DFT results

hexagonal WMoO6 (No. 174) by HSE06 hybrid DFT -> computed lowest direct bandgap 4.12 eV
X2-Y2SiO5 (No. 15), (001) face by r2SCAN meta-GGA -> molecular H2 adsorption energy (DFT, r2SCAN) -0.17 eV
tetragonal Ir3Pt19Cu2Si12 (No. 111), (113) face by r2SCAN meta-GGA (remark: on the IrPt3 side of (113), next to Ir) -> dissociative adsorption barrier of gas-phase CH4 (r2SCAN) 0.24 eV, r²SCAN barrier height ΔE‡ for dissociating adsorbed CH4 0.41 eV, transition-state energy E_TS for dissociative adsorption of CH4 (r²SCAN) 0.24 eV, energy of dissociatively adsorbed CH4 with adjacent fragments, using the r²SCAN functional -0.15 eV
hexagonal ThPdIn (No. 189), (20-21) face by r2SCAN meta-GGA -> surface energy per unit area 1.27 J m-2
monoclinic BaMg2CdGa2Ge2O10F2 (No. 5) by HSE06 hybrid DFT -> average volume per atom 13.7 A^3/atom
monoclinic Ca2N3 (No. 12), no spin by r2SCAN meta-GGA -> average volume per atom 15.0 A^3/atom
SnGe3(SeO3)8 (R-3) by HSE06 hybrid DFT -> computed lowest direct bandgap 5.16 eV, computed energy gap including spin-orbit interaction 5.07 eV
CsV7Cr2Sn7Sb4 (Cmmm) by r²SCAN+rVV10 (remark: the magnetic order is undecided) -> total magnetic moment per atom 0.11 Bohr magnetons per atom
trigonal Pb2MgCdTe2O12 (No. 147) by r²SCAN+rVV10 -> total magnetic moment per atom 0.00 Bohr magnetons per atom
orthorhombic Sc2Zr2GeSi2Se (No. 59) by r2SCAN meta-GGA -> mass density 5.15 g/cm³, E_hull (compound itself excluded from the hull) 75 meV atom⁻¹, cohesion energy 5.53 eV/atom, density of states at the Fermi level 0.43 per eV per atom
monoclinic YCI (No. 14) by rev-vdW-DF2 -> computed band gap 0.00 eV [observed: YCI (C2/m): band gap = 0 eV (a metal, no gap)]
tetragonal PtZn3 (No. 139), (112) face by r2SCAN meta-GGA -> surface energy per unit area 1.17 J m-2
tetragonal Sr3PtBO2N (No. 129) by r²SCAN+rVV10 -> mass density 6.67 g/cm³, E_hull (compound itself excluded from the hull) 37 meV atom⁻¹, cohesion energy 5.64 eV/atom, density of states at the Fermi level 0.06 per eV per atom
rhombohedral Ca4Al2As2Se3 (No. 166), neutral Se monovacancy by r2SCAN meta-GGA -> change in total supercell magnetisation on introducing a vacancy 0.00 Bohr magnetons
orthorhombic PtGeO4 (No. 65) by r2SCAN meta-GGA -> average volume per atom 10.1 A^3/atom
nickeline (NiAs) (No. 194), (10-12) face, no spin by DFT (PBEsol) -> surface energy per unit area 1.10 J m-2
rhombohedral GeSe (No. 160), neutral Se monovacancy by r²SCAN+D4 -> change in total supercell magnetisation on introducing a vacancy 0.00 Bohr magnetons
TiSi2(BH4)4F8 (F-43m) by r²SCAN+rVV10 -> formation energy per atom -1.17 eV/atom
monoclinic Rb3Ac2AuS4 (No. 11) by r2SCAN meta-GGA -> total magnetic moment per atom 0.00 Bohr magnetons per atom
cubic Ti9Pt7N2 (No. 221) by r2SCAN meta-GGA (remark: the magnetic order is undecided) -> total magnetic moment per atom 0.00 Bohr magnetons per atom
orthorhombic SrCa2CdS4 (No. 65) by r2SCAN meta-GGA -> bulk modulus 63 GPa
TiZnGa2 (P4/mmm), (112) surface by r2SCAN meta-GGA -> surface energy per unit area 1.25 J m-2
rhombohedral RaBi2Te4 (No. 166) by HSE06 hybrid DFT -> computed lowest direct bandgap 0.87 eV, computed energy gap including spin-orbit interaction 0.00 eV
hexagonal AlTi2TaN4 (No. 194), (10-12) face by DFT (PBEsol) -> surface energy per unit area 2.00 J m-2